- ordered Hf$_{0.5}$Zr$_{0.5}$WSi in Fmm2, no. 42: MVS mean density of states in a window of roughly ±0.4 eV centred on E$_{F}$ 0.608 states/eV per atom
- TiNi2Al2 in R3m: PBEsol mean density of states in a window of roughly ±0.4 eV centred on E$_{F}$ 0.778 states/eV per atom
- YbNiPtAs$_{2}$ in Cmme, no. 67, 1/1 superlattice: MS-B86bl (remark: doubtful) mean density of states in a window of roughly ±0.4 eV centred on E$_{F}$ 0.461 states/eV per atom
- CuAuAgIn in Pmm2, no. 25, 1/1 superlattice: r²SCAN mean density of states in a window of roughly ±0.4 eV centred on E$_{F}$ 0.294 states/eV per atom
- LaPdGe$_{2}$Si in I4mm, no. 107: HSE06 mean density of states in a window of roughly ±0.4 eV centred on E$_{F}$ 0.228 states/eV per atom
- LaZrCo$_{2}$SiGe in P2/m, no. 10, 1/1 superlattice: PBEsol mean density of states in a window of roughly ±0.4 eV centred on E$_{F}$ 0.759 states/eV per atom
- Pd2NiPtSi2 in P-4m2, 1 + 1 superlattice: r²SCAN mean density of states in a window of roughly ±0.4 eV centred on E$_{F}$ 0.190 states/eV per atom
- Pd2Pt2SiGe in P3m1, 1 + 1 superlattice: PBEsol mean density of states in a window of roughly ±0.4 eV centred on E$_{F}$ 0.317 states/eV per atom